Calculated properties

Task: estimate the DFT (r2SCAN) result for Se_Te^0 (site 2 of 3) in monoclinic Hg6SeTe5 (No. 3) (24-atom cell, from the pure elements).
Answer: formation energy -0.14 eV

Q: What does hybrid DFT (HSE06) give for V_Y^0 (site 1 of 2) in tetragonal Y8InSn5 (No. 82) (28-atom cell, from the pure elements) (remark: doubtful: it includes the strain energy of another functional's geometry)?
A: The formation energy is 3.02 eV.

Task: estimate the optPBE-vdW result for V_N^0 (next to 3 Mg and 3 Nb) in rhombohedral Mg4ZrNb3N8 (No. 166) (32-atom cell, from the pure elements).
Answer: formation energy 3.02 eV

Task: estimate the rMS-RPBEl result for Ga_Mn^0 in tetragonal Cr3MnGa2 (No. 99) (24-atom cell, from the pure elements) (remark: doubtful: it includes the strain energy of another functional's geometry).
Answer: formation energy 0.47 eV